DFT-HSE06 gives interstitial O in amorphous InGaZnO4 (at a site where it rests at charge 0 as a peroxide ion, with O bonded to Ga at 1.96 Å, Zn at 2.07 Å, In at 2.38 Å, and O bonded to Ga at 2.05 Å, Ga at 2.12 Å, In at 2.38 Å) (remark: a learned potential made the glass; not checked against measurements, and a related check on crystals missed; the RPA puts such levels lower in energy; one site in one model; includes a lasting rearrangement of the glass) a trap depth E$_{c}$ − E$_{t}$ (0/2-) of 1.10 eV.

transition-state theory on ωB97M-V//r²SCAN+rVV10 predicts that methoxytrimethylsilane adsorbed on amorphous SiO2 with 4.1 OH per nm² (1.45 nm² cell) (remark: not checked against measurements; one patch of a glass that a learned potential made; the slab has a lower form) has a k$_{B}$ T² d ln k$_{des}$/dT for molecular desorption at 250 °C of 0.98 eV, a log10 of the first-order rate constant for molecular desorption in s⁻¹ at 150 °C of 6.5, a log10 of the first-order rate constant for molecular desorption in s⁻¹ at 250 °C of 8.8, a log10 of the first-order rate constant for molecular desorption in s⁻¹ at 350 °C of 10.3 and a log10 of the first-order rate constant for molecular desorption in s⁻¹ at 450 °C of 11.3.

rev-vdW-DF2 gives the surface reaction SiH$_{2}$OC(CH$_{3}$)(CHC(CH$_{3}$)(O))_ads → acac_ads + SiH$_{2}$_ads on Ru(0001) (acac: acetylacetonate) (remark: not checked against measurements) a Δ$_{r}$E for separately adsorbed species of -0.01 eV.

r²SCAN+rVV10 predicts that the reaction C6H13S* → C6H12 + S* + H* at a full inhibitor layer of hexanethiol (bound by HexSH + OH* → C6H13S* + H2O; 4.2 per nm²) on OH-terminated amorphous HfO$_{2}$ (6.7 OH nm⁻²) (1.19 nm² cell) (remark: this method missed its lab check on layers' densities and losses; one patch of a glass that a learned potential made) has an energy barrier of 2.19 eV, a reaction energy to the adsorbed products of 1.02 eV, a ΔE$_{r}$ (gaseous product desorbed) of 1.92 eV and a desorption energy E$_{des}$ of the gas-phase product of 0.90 eV.